a-InZnO (In:Zn = 1:1), O atom (of those within 4 Å) whose 1s level changes most at an O vacancy holding one H (charge -1; with two electrons trapped on metals) by r²SCAN ΔSCF (remark: not checked against measurements; a learned potential made the glass; without the cell's charged background, about 0.2 eV higher per unit of positive charge; most sites may ionize in a larger cell; some sites aren't minima in HSE06; most sites are probably less stable than at charge +1) => mean shift in O 1s core-electron binding energy (ΔCEBE) across 5 sites, measured from the oxygen average in the defect-free film -0.40 eV, O 1s chemical shift with respect to the average O 1s binding energy in the defect-free film, lowest of 5 sites -1.43 eV, maximum ΔEB(O 1s) over 5 sites, referenced to the mean for O in the defect-free film 0.16 eV
Si(OEt)4 adsorbed on Si(100)-(2×1), with one F on each dimer atom, coverage 0.85 per nm², intact by ωB97M-V//r²SCAN+rVV10 (remark: not checked against measurements; at best metastable, as a reacted form is lower in r2SCAN+rVV10) => adsorption energy, defined as E(adsorbate/surface) − E(surface) − E(free adsorbate) -0.67 eV
interfacial Si dangling bond with two Si and one O neighbours at SiO2 on Si0.75Ge0.25(001) coherently strained to Si, 0.7 Å into the Si0.75Ge0.25 from interface 2, total charge -1, reaction: Si-H + H in a bond of the channel → bare Si + H2 by r²SCAN + harmonic transition-state theory (remark: one path at one site in one model; the bonds that change differ from those named; only H's modes are counted; no tunnelling; the same calculation in HSE06 missed its lab check) => kf,H/kf,D at 125 °C 3.0, kf,H/kf,D at 400 °C 2.0
rock salt GaN with Zr on 18.8% of the cation sites and compensating vacancies on 6.25% of the cation sites, stress-free, one quasi-random Ga36Zr9N48 cell by r²SCAN+rVV10 (remark: not checked against measurements) => a lattice parameter 4.321 Å
loss of one Br atom from adsorbed W(C2H4)Br to the W(110) surface, leaving W(C2H4)* and Br* by RPBE//rev-vdW-DF2 (remark: this method puts whole depositions too far uphill) => energy change of the surface reaction, each species adsorbed on its own 0.41 eV
gaseous trimethoxy(methyl)silane (SiMe(OMe)3), C atom (bonded to 3 H and O; one of 3 alike), isolated molecular species by r²SCAN+rVV10 => shortest C–H bond length 1.09 Å, maximum C–H bond length 1.10 Å, internuclear distance of the carbon-oxygen bond 1.42 Å
lone Zn atom on free-standing graphene with a 4-vacancy cluster comprising one C site and its three adjacent sites, at the energy maximum along the penetration reaction coordinate by r²SCAN+rVV10 (remark: the spin state depends on the k-mesh; a lower path may be missing) => Hirshfeld magnetic moment of Zn 0.26 Bohr magnetons, net magnetic moment (spin) 1 Bohr magnetons
GaAs (space group F-43m) doped with 6.9×10²⁰ cm⁻³ Bi occupying 3.12% of the As sublattice, periodically repeated neutral dopants, lattice constants fixed at the undoped r2SCAN values, no SOC by HSE06 on r²SCAN geometries (remark: this method missed its lab check) => calculated bandgap shift upon doping, measured between the host-like band edges -0.072 eV
a-InGaZnO (In:Ga:Zn = 2:1:1) with one O atom replaced by F, at an O site with original In–O bond lengths of 2.10, 2.17, 2.19 and 2.38 Å by DFT-HSE06 (remark: a learned potential made the glass; not checked against measurements; one site in one model) => V_O filling energy per ½F2 (charge 0 vacant, +1 occupied, εF at the CBM, negative if energy is released) -4.25 eV, V_O filling energy per ½F2 (charge +2 vacant, +1 occupied, εF at the CBM, negative if energy is released) -4.96 eV
Pca2₁ HfO2 with 6.25% Dy on cation sites, compensated by vacancies on 1.56% of O sites, 0 GPa, Hf30Dy2O63 quasirandom supercell, single configuration by r²SCAN+rVV10 => mean net Bader charge of Dy 2.19 e, mean net Bader charge of Hf 2.73 e, mean net Bader charge of O -1.37 e
amorphous In-Ga-Zn oxide (In:Ga:Zn = 5:1:3), Zn atom (bonded to 4 O; 3.32 Å from the defect) at an O vacancy holding two H (charge 0; as two H on metals; the missing O was bonded to 3 In and 1 Ga; nearest metals Ga at 1.9 Å, In at 2.3 Å, In at 2.3 Å, In at 2.4 Å and In at 3.5 Å) by DFT-r2SCAN (remark: such values missed their lab check; a learned potential made the glass) => electric quadrupole interaction constant C_Q(⁶⁷Zn) 30.1 MHz, electric-field-gradient (EFG) asymmetry η 0.83
Ir6 cluster on Ta(110), most stable structure located, not reacted with the substrate by r²SCAN+rVV10 (remark: this method missed its lab check) => energy per atom to break the cluster up completely into isolated adatoms on the surface -0.12 eV, dissociation energy for loss of one atom as an isolated adatom -0.08 eV, energy per atom relative to the bulk metal -0.73 eV, average binding energy per atom of the supported cluster, free-atom reference (positive = bound) 8.31 eV, ΔE of fission into supported clusters of size 4 and 2 0.16 eV, ΔE of fission into supported clusters of size 3 and 3 0.22 eV
Al-substituted Ga0.75Sc0.25N in the zinc blende structure, with an Al cation site fraction of 25%, 0 GPa, Ga24Sc12Al12N48 quasirandom supercell, single configuration by r²SCAN+rVV10 => ECN of N 3.9, d_mean(N), bond length 1.963 Å
L12 TaIr3 (Pm-3m), DFT-r2SCAN optimised crystal structure by DFT-r2SCAN => ballistic conductance per unit area across the (001) plane 0.560 ×10¹⁵ S/m², ballistic conductance per unit area across the (110) plane 0.531 ×10¹⁵ S/m², ballistic conductance per unit area across the (111) plane 0.542 ×10¹⁵ S/m²
initially bare TiN(100), after adsorbing 1.4 H per nm², 0.71 nm² cell by r²SCAN+rVV10 (remark: from a provisional projection) => average Ti-N back-bond ICOHP before surface modification (bonds that stay intact, surface Ti that receives 1 added H) -3.52 eV, average Ti-N back-bond ICOHP after surface modification (unbroken bonds, surface Ti with 1 added H) -3.07 eV
RhI3 adsorbate on Rh(111) by detailed balance with unit sticking on r²SCAN+rVV10//rev-vdW-DF2 (remark: the same calculation in rev-vdW-DF2 missed its lab check on binding energies; the slab's lower magnetic state isn't used) => log10 of the desorption rate constant in s⁻¹ at 200 °C -59.2, log10 of the desorption rate constant in s⁻¹ at 300 °C -45.8, log10 of the desorption rate constant in s⁻¹ at 400 °C -36.3